Computed values

ωB97M-V//ωB97X-D3(BJ) gives the gas-phase abstraction Pt(acac)2 + H → Pt(CH3C(O)CHC(CH2)O)(acac) + H2 (acac: acetylacetonate) (remark: this method missed its lab check on activation energies) an enthalpy of the doublet transition state relative to the separated reactants at 298 K of 29.9 kJ/mol.
B3LYP-D4/C-PCM gives the second intermediate in the aqueous cleavage of the B-O bond of BF2-OSi(OH)3 (a cluster model of borosilicate glass) by H3PO4 (3 further explicit waters, etchant at 1 mol/L, associative path; at this point: adduct) a boron–oxygen separation along the bond to the leaving group of 1.537 Å.
r²SCAN gives a H–Zn defect pair (H_i–Zn_In) in cubic In2O3 (charge 0, C1 symmetry, local vibrational mode: the 3rd highest of 3, a bend or wag of H across its bond to O) a H→D isotope shift of the defect's harmonic vibrational frequency of -271.3 cm-1, a ratio of harmonic wavenumbers before and after replacing the H atom in the defect with deuterium of 1.380 and a ¹⁶O → ¹⁸O isotope shift of the harmonic frequency for an O atom 1.01 Å from the defect H atom of -1.5 cm-1.
B3LYP-D4/C-PCM predicts that the third transition state (TS3) in the mechanism by which HF breaks the Si–O bond of Si(OSiH3)F2-OSiH3 (a cluster representing SiO2) in water (4 further explicit waters, etchant at 1 mol/L, associative path; at this point: H transfer) has a silicon–oxygen separation along the bond to the leaving group of 1.832 Å and a magnitude of the unstable-mode frequency of 184 cm-1.
LDA on r2SCAN+rVV10 geometries predicts that an MFM capacitor at 0 V (ferroelectric: tetragonal P4mm PbTiO3 (001), both electrodes: Pt (001)) (PbO-terminated film of 17 cation planes under -3% biaxial strain, fcc Pt electrodes coherently strained to the film, sharp interfaces, monodomain) (remark: the same calculation in HSE06 missed its lab check; a band edge may be pinned at the Fermi level) has a conduction-band offset from the electrode Fermi level (P away from the interface) of 1.41 eV, a Schottky barrier for electrons ΦBn (P toward the contact) of 0.67 eV, a hole barrier Φh at the interface with negative bound polarization charge of 0.26 eV and a hole barrier Φh at the interface with positive bound polarization charge of 1.00 eV.
LAK ΔSCF on r2SCAN geometries gives an added Si atom (bonded to 1 O at 1.67 Å and 3 N at 1.76 to 1.84 Å; 0.4 Å outside the electrode's outer plane) at Si on Ti's site (0.4 Å outside the electrode's outer plane) in a stack of m-HfO2(010) with TiN(001) top and bottom electrodes and 3.7 additional O atoms per nm² (remark: atoms' shifts narrowly missed their lab check; one small model of the interface; the oxide's binding energies are probably too high) a Fermi-level-referenced Si 2p binding energy (calibrated with one measured line) of 101.76 eV.
r²SCAN predicts that an O atom (bonded to 2 In and 1 Ga; 3.02 Å from the defect) at an O vacancy (charge +2; the missing O was bonded to 1 In and 2 Ga; nearest metals Ga at 1.7 Å, Ga at 1.8 Å, In at 2.1 Å, Ga at 3.0 Å and Ga at 3.2 Å) in amorphous indium-gallium oxide (1:1 In:Ga) (remark: such values missed their lab check; a learned potential made the glass) has a ¹⁷O quadrupolar coupling constant C_Q of 6.06 MHz and a ηQ of 0.30.
r²SCAN predicts that F_O in amorphous In-Ga oxide (In:Ga = 3:1) (charge +1, as a fluoride ion, with F bonded to Ga at 1.96 Å, In at 2.21 Å, Ga at 2.30 Å) (remark: a learned potential made the glass) has a highest harmonic frequency from a partial Hessian of the defect atoms only of 394 cm-1 and a net atomic charge of that F from Bader analysis of -0.81 e.
optB88-vdW//rev-vdW-DF2 predicts that the reaction C6H6* → CHCHCHCHCHCH* on Mo(110) (remark: not checked against measurements) has a ΔE_rxn (species adsorbed separately) of -0.09 eV.
r2SCAN + harmonic transition-state theory predicts that a silicon dangling bond back-bonded to three silicon atoms near the interface of Al2O3 with Si(001) (0.9 Å into the Si from interface 1, the upper (001) face of Si against Al2O3, total charge +1, reaction: Si-H + H on an anion → bare Si + H2) (remark: one path at one site in one model; only H's modes are counted; no tunnelling; the same calculation in HSE06 missed its lab check) has a forward H/D kinetic isotope effect at 125 °C of 2.7 and a forward H/D kinetic isotope effect at 400 °C of 1.7.
optB88-vdW//rev-vdW-DF2 gives the reaction Si(CH3)(N(C(CH3)(NCH(CH3)2))(CH(CH3)2))* → iPr-amd* + SiCH3* on Co(0001) (iPr-amd: N,N'-diisopropylacetamidinate) (remark: not checked against measurements) a ΔE_rxn (species adsorbed separately) of -0.16 eV.
PBEsol + SOC + Landauer transport gives the a fault with a vector of about [0 -0.15 0.33], which began as the W-rich antiphase boundary on (0 0 1) with displacement vector 1/3[0 0 1] in C11b WSi2 (remark: the same calculation in r2SCAN missed its lab check on pure metals' clean boundaries; it slid to another displacement vector as it relaxed; sensitive to the cell, as the crystal has few channels) a resistance-area product of 8.30 fΩ m², an average electron reflection coefficient of 55.0 % and a G/A (Landauer) of 0.06623 ×10¹⁵ S/m².
rev-vdW-DF2 gives the reaction CNH* → CN* + H* on Si/Ti-terminated Ti5Si3(0001) (remark: this method missed its lab check; the program warned about an electronic state) a barrier height from the adsorbed reactant to the transition state of 1.04 eV.
DFT-LDA predicts that lutetium-doped Hf0.5Zr0.5O2 in the polar Pca2_1 phase, Lu on 6.25% of cation sites with compensating V_O on 1.56% of O sites (film orientation (001), +2% biaxial strain, Hf15Zr15Lu2O63 simulation cell, one quasi-random structure) (remark: not checked against measurements) has a cell parameter a of 5.305 Å, a lattice parameter b of 5.107 Å and a c-axis lattice parameter of 4.970 Å.
rev-vdW-DF2//r2SCAN+rVV10 predicts that the reaction HfCl4 → HfCl3* + Cl* at a full inhibitor layer of pivalic acid (bound by tBuCOOH → C5H9O2* + ½ H2; 3.8 per nm²), less one molecule per cell, on Ru(0001) (clean surface) (simulation cell cross-section 1.57 nm²) (remark: not checked against measurements; the inhibitors move aside, over an unknown barrier) has a ΔE, separated reactants → adsorbed products of -2.08 eV.
RPBE-D3//r2SCAN+rVV10 gives B2H6 adsorbate on hydroxylated rutile SnO2(110) with surface densities of 4.7 nm⁻² terminal OH and 4.7 nm⁻² bridging OH (coverage 0.78 per nm², reacted: split into 2 × BH2 (on O) and H2 (unbound), 4 B-H bonds opened and 1 H-H bond formed) (remark: not checked against measurements; electrons probably enter the slab's conduction band, so it's sensitive to the cell and method; depends on the slab's thickness; other products may be lower) an adsorption energy with surface reaction, referenced to the gas-phase molecule (exothermic negative) of -0.75 eV.
DD-RSH-CAM gives Ce on Ga's site in ZnInGaO4 (R3m) (remark: not checked against measurements) a FWHM at 300 K of the luminescence from hole capture by a centre of charge 0 of 0.75 eV.
r2SCAN+rVV10 predicts that the reaction O-H* + Sn(OMe)4 → O-Sn(OMe)3* + MeOH (first ligand exchange) on hydroxylated wurtzite ZnO(0001) surface with a bridging OH density of 5.6 nm⁻² (periodic surface cell, 1.08 nm²) (remark: not checked against measurements; the polar slab has an unscreened field) has a net reaction energy including product desorption, from separated reactants to separated products of -1.97 eV, a ΔE_rxn from the separated reactants to the separated products, at the most favourable site found of -2.14 eV, an E(adsorbed products) − E(separated reactants), before desorption of -2.71 eV and a product desorption energy of 0.74 eV.
ωB97M-V/SMD//B3LYP-D4 predicts that H3O⁺-mediated Si–N bond hydrolysis in Si(NH2)3–NHCH3 (SiCN cluster model) in aqueous solution (3 additional explicit H₂O, etchant at 1 mol L⁻¹, associative reaction path) (remark: this method missed its lab check) has an electronic energy of the reactant complex relative to the isolated reactants of -106.1 kJ/mol, an electronic energy of the first transition state (Si-O bond formation) relative to the separated reactants of -93.9 kJ/mol, a ΔE_elec of the first intermediate (adduct) vs. separated reactants of -111.7 kJ/mol, a ΔE_elec of transition state TS2 (3-fold H transfer) vs. separated reactants of -93.9 kJ/mol, an electronic energy of the second intermediate (adduct) relative to the isolated reactants of -185.6 kJ/mol and an electronic energy of the third transition state (Si–N bond breaking) with respect to the separated reactants of -130.4 kJ/mol.
r2SCAN+rVV10 gives a shorted capacitor of polar (Pca21) Hf0.5Zr0.5O2 (111) between Rh(111) electrodes (4 cation planes thick, ordered alloy, fcc Rh strained to fit the film, abrupt single-domain model, polarization counted from cubic fluorite, planes counted from the interface that the polarization points away from) (remark: not checked against measurements) a mean net Bader charge on the cations of cation layer 1 of 2.59 e, a mean net Bader charge on the cations of cation layer 2 of 2.67 e, a mean net Bader charge on the cations of cation layer 3 of 2.67 e and a mean net Bader charge on the cations of cation layer 4 of 2.54 e.
rev-vdW-DF2 gives OH* → H* + O* on Ru/Si-terminated CsCl-type RuSi(110) (remark: not checked against measurements) a ΔE_rxn (species adsorbed separately) of -0.05 eV.
ωB97M-V//ωB97X-D3(BJ) gives the gas-phase dissociation AlMe(nBu)⁻ → Al(nBu) + CH3⁻ (remark: not checked against measurements) a dissociation energy D_0 of 2.78 eV.
CCSD(T)//ωB97X-D3(BJ) predicts that the gas-phase ion-pair formation e⁻ + Ru(CO)2(N2) → Ru(CO)2⁻ + N2⁺ + e⁻ (remark: not checked against measurements) has a thermodynamic energy threshold E_thr at 0 K of 15.04 eV.
HSE gives O-vacancy defect near the interface of an amorphous HfO2 film on amorphous InGa3Zn2O8 (2.6 Å into the amorphous InGa3Zn2O8 from interface 2, total charge +1, reaction: H in the O vacancy → the vacancy + H on a nearby anion) (remark: one path at one site in one model; the products have a lower arrangement; not checked against measurements) a reverse barrier of 0.44 eV and an energy of reaction (final minus initial state) of 1.04 eV.